First-principles data

According to PET-OMAD-S (machine-learned potential), C2 Si1 Ti1 (P-4m2, #115) has a G_H of 58.25 GPa, an E_VRH of 158.1 GPa, a C11 of 346.8 GPa, a C12 of 65.68 GPa, a C13 of 136.1 GPa and a C33 of 287.1 GPa.